First-principles data

- Sc4NiCu2Ga (space group R-3m, rhombohedral), (11-20)-oriented surface, 4.5 Å film: HSE electron work function 3.51 eV
- Si2As2O (space group Cmc2_1, orthorhombic): r²SCAN electron effective mass m* 0.42 m0
- CaGeSeO6 (space group P312, trigonal), (11-20)-oriented surface, 4.9 Å film: r2SCAN+D3(BJ) E_surf 1.03 J m⁻²
- BaMgAuZn (space group R3m, rhombohedral), (11-20)-oriented surface, 4.7 Å film: mBEEF (remark: doubtful: it includes the strain energy of another functional's geometry) E_surf 0.63 J m⁻²
- HfVS4 (space group P-3m1, trigonal), neutral antisite vanadium on the Hf sublattice, 36-atom cell: r2SCAN+D3(BJ) electronic density of states near the Fermi level (within about 0.4 eV) 0.472 states/eV per atom, spin polarisation near the Fermi level 88.93 %, cell spin magnetic moment 7.141 μB, maximum local spin moment 1.362 μB
- TaMoS3Te (space group Pm), neutral Ta vacancy (4-fold site), 24-atom cell, from the pure elements: rev-vdW-DF2 (remark: doubtful: it includes the strain energy of another functional's geometry) defect formation energy 3.48 eV
- RbCdGeAs2 (space group P-1, triclinic), (010)-oriented surface, 15.6 Å film: PET-MAD-S 1.6 (machine-learned potential) E_surf 0.32 J m⁻²
- SrMgPd4Sn2 (space group R-3m), (11-20) surface, 11.3 Å film: r2SCAN+D3(BJ)-ATM E_surf 1.13 J m⁻²
- NaSnF2Cl (space group P2_1/m, monoclinic): vdW-DF3-opt2 (remark: doubtful: it includes the strain energy of another functional's geometry) formation energy per atom -2.23 eV/atom
- W3MoS5Te3 (space group Pm): r2SCAN+D3(BJ) theoretical energy gap between occupied and unoccupied states 0.090 eV
- Sc3Rh2, slab cut parallel to the (0001) plane, about 11 Å thick, with Zr for the outermost Sc: GGA-PBEsol electron work function 2.80 eV
- Ti3Pt2PdZn2Al (space group Amm2, orthorhombic), neutral antisite Pt on the Zn sublattice, 27-atom cell, from the pure elements: PET-OMat-S (machine-learned potential) defect formation energy -0.81 eV
- Hf5C4N (space group C2/m, monoclinic), (100)-oriented surface, 14.1 Å film: GAM electron work function 4.01 eV
- BaAu2GaAl (space group Cmme, orthorhombic), Cd-on-Au substitution (4-fold site), 1 in 12: LDA (remark: doubtful: it includes the strain energy of another functional's geometry) energy of substitution 0.87 eV
- Co2PdSi2 (space group P4/mbm, tetragonal), (100)-oriented surface, 9.9 Å film: GGA-PBEsol E_surf 2.49 J m⁻²
- YNiIn2 (space group Cmcm, orthorhombic): MACE-MPA-0 (machine-learned potential) isotropic shear modulus μ (Hill approximation) 35.16 GPa, Hill-averaged Young's modulus 91.09 GPa, Poisson's ratio (Voigt–Reuss–Hill average) 0.295, speed of sound (longitudinal, polycrystalline) 4.025 km s⁻¹, transverse elastic wave velocity in the polycrystal 2.170 km s⁻¹, elastic Debye temperature θ_D 261.5 K
- La2PtAuZn4 (space group Amm2, orthorhombic), neutral antisite Pt on the La sublattice (next to 3 Au and 10 Zn), 32-atom cell, from the pure elements: GGA-PBEsol defect formation energy 1.84 eV
- Y3AgCu2 (space group P4/mmm, tetragonal): r²SCAN unit-cell parameter a 3.508 Å, lattice constant c 10.63 Å, ρ_calc 6.367 g/cm³, mean NN distance 3.027 Å, shortest interatomic distance 3.004 Å
- B2 WMo, neutral missing Mo atom, 32-atom cell: HSE electronic density of states near the Fermi level (within about 0.4 eV) 0.374 states/eV per atom
- Cu4TiTe4 (space group I-42m, tetragonal), neutral Li interstitial, 36-atom cell, from the pure elements: HSE (remark: doubtful: it includes the strain energy of another functional's geometry) defect formation energy -0.21 eV
- HfVGe (space group P4/nmm), (100) surface, 7.3 Å film: rev-vdW-DF2 (remark: doubtful: it includes the strain energy of another functional's geometry) E_surf 2.59 J m⁻²
- WAs2 (tungsten diarsenide) (space group C2/m, monoclinic), Nb-on-W substitution, 1 in 12: HSE electronic density of states near the Fermi level (within about 0.4 eV) 0.287 states/eV per atom
- CaMnNiP2 (space group I-4m2, tetragonal), neutral missing P atom, 25-atom cell, from the pure elements: LDA (remark: doubtful: it includes the strain energy of another functional's geometry) defect formation energy 3.25 eV
- Mg8Pt2Bi3 (space group Cmmm, orthorhombic), neutral missing Pt atom, 26-atom cell: GGA-PBEsol electronic density of states near the Fermi level (within about 0.4 eV) 0.359 states/eV per atom